Simulation summary

Task: estimate the HSE06 hybrid DFT result for Ge(V) (q = 0) (site 3 of 4) in WV6Ge (#38) (calculated in a cell of 32 atoms).
Answer: density of states within about 0.4 eV of the Fermi level 0.669 states/eV per atom

Q: What does HSE06 hybrid DFT give for Vac(Nb) (q = 0) (10-fold site) in a sheet of Nb3Se2 (niobium-rich, 45 atoms/cell) (remark: doubtful: it includes the strain energy of another functional's geometry)?
A: The defect formation energy is 2.2 eV.

Q: What does HSE06 hybrid DFT give for Vac(Pd) (q = 0) (next to 2 Au, 8 Pd and 2 Sn) in Sn2AuPd8 (#71) (supercell size: 33 atoms, reference: pure elements) (remark: doubtful: it includes the strain energy of another functional's geometry)?
A: The defect formation energy is 1.3 eV.

Q: What does HSE06 hybrid DFT give for the (001) face of Co2Ge (#129) (5.8 Å slab) (remark: doubtful: it includes the strain energy of another functional's geometry)?
A: The surface energy is 1.1 J/m2.

Q: What does SG4 give for Ga4Zn5Ca2Sr (#5)?
A: The theoretical band gap is 0.0 eV.

Q: What does HISS+SOC give for the (100) surface of Mg2HgZnS4 (I-42m) (14.2 Å film)?
A: The ionization energy is 6.8 eV.

Task: estimate the HSE06 hybrid DFT result for Be2MgHg2Se3Te2 (#8).
Answer: theoretical band gap 1.2 eV

Task: estimate the DFT (PBEsol) result for Pd4Gd2SiGe3 (#38).
Answer: bulk modulus 127 GPa

Q: What does r2SCAN meta-GGA give for the (100) surface of LaSnO (P4/nmm) (10.1 Å film) (remark: doubtful)?
A: The work function is 2.8 eV.

Task: estimate the MACE-MPA-0 (machine-learned potential) result for Ga(B) in Pt8SrBaB2 (#191) (on 1 of 6 sublattice sites).
Answer: substitution energy 0.6 eV

Task: estimate the HSE06 hybrid DFT result for a neutral Cu vacancy in WMo3Cu2Al10 (Cmmm) (32-atom cell).
Answer: density of states within about 0.4 eV of the Fermi level 0.094 states/eV per atom

Task: estimate the SOGGA result for the (10-10) face of Zn2Sr (#194) (15.0 Å slab).
Answer: density of states within about 0.2 eV of the Fermi level 0.566 states/eV per atom